r2SCAN predicts that Sc3Fe8Al (R3m) (remark: the magnetic order is undecided) has a magnetization M of 0.0 μB per atom.

r2SCAN gives PdRh2Te6 (C2/m) a magnetization M of 0.0 μB per atom.

PBEsol gives Lu2Ni2Al (Immm) a magnetization M of 0.0 μB per atom.

r²SCAN+rVV10 predicts that MoSCl (F-43m) has a magnetization M of 0.0 μB per atom.

r2SCAN gives EuNiIn5 (P4/mmm) a magnetization M of 0.0 μB per atom.

r2SCAN gives La3PtSn (Pnma) a magnetization M of 0.0 μB per atom.

r2SCAN gives BaSrV4N8 (P-31m) a magnetization M of 0.0 μB per atom.

Experiment gives ZnO (P63mc) a saturation moment per atom of 0.0045 μB (298 K, defect-induced magnetism, 480 nm thick film, maximum versus thickness; bulk is diamagnetic, SQUID magnetometry). r2SCAN predicts that ZnO (P42/mmc) has a magnetization M of 0.0 μB per atom.

r²SCAN+rVV10 gives Ba15VP48 (P1) (remark: the magnetic order is undecided) a magnetization M of 0.0 μB per atom.

r2SCAN predicts that Rb2TiTeO6 (Fm-3m) has a magnetization M of 0.0 μB per atom.

r2SCAN gives LuSnF7 (P21/c) a magnetization M of 0.0 μB per atom.

r2SCAN gives Na2Y2B2TeO10 (P21/c) a magnetization M of 0.0 μB per atom.

r2SCAN gives TiNi2Rh (P4/mmm) a magnetization M of 0.2 μB per atom.

r2SCAN gives HfTaAlC (P-6m2) a magnetization M of 0.0 μB per atom.

r2SCAN predicts that hafnium(IV) nitride (I4/mmm) has a magnetization M of 0.0 μB per atom.

r²SCANh predicts that Mg18Zn18TeSe17S18 (P3m1) has a magnetization M of 0.0 μB per atom.

r2SCAN predicts that GaTiSbO6 (P42nm) has a magnetization M of 0.0 μB per atom.

r²SCAN+rVV10 predicts that BaLa3Te4 (Cmmm) has a magnetization M of 0.0 μB per atom.

r²SCANh gives Li2HfN2 (P-3m1) a magnetization M of 0.0 μB per atom.

r2SCAN gives ZrW15C16 (Fmm2) a magnetization M of 0.0 μB per atom.

PBEsol predicts that CaScBi (I4/mmm) has a magnetization M of 0.2 μB per atom.

r2SCAN predicts that lanthanum digermanide (Cmmm) has a magnetization M of 0.0 μB per atom.

r²SCAN+U gives Bi16Ni7MoO48 (C2/m) (remark: the magnetic order is undecided) a magnetization M of 0.0 μB per atom.

r2SCAN gives SmCoGe (Pnma) (remark: 4f moments left out) a magnetization M of 0.0 μB per atom.

r²SCAN+rVV10 predicts that aluminium sulfide (R-3m) has a magnetization M of 0.0 μB per atom.

r2SCAN predicts that Rb2Bi3 (Immm) has a magnetization M of 0.0 μB per atom.

Experiment gives Fe0.625Ni0.375 (alloy) a saturation moment per atom of 1.914 μB (2 K, mean moment, mainly fcc). r2SCAN predicts that Fe5Ni3 (P4/mmm) has a magnetization M of 2.0 μB per atom.

PBEsol gives La2Zn5In (Amm2) a magnetization M of 0.0 μB per atom.

r²SCAN+rVV10 gives In2BiAs (I-42d) a magnetization M of 0.0 μB per atom.

r²SCANh predicts that Li15AgTa16O48 (P-1) has a magnetization M of 0.0 μB per atom.

r²SCAN+U predicts that Ba24ZnV7O40 (I-4m2) (remark: the magnetic order is undecided) has a magnetization M of 0.0 μB per atom.

r2SCAN gives Ruddlesden–Popper Ca3Mn2O7 (Cmc21) a magnetization M of 0.0 μB per atom.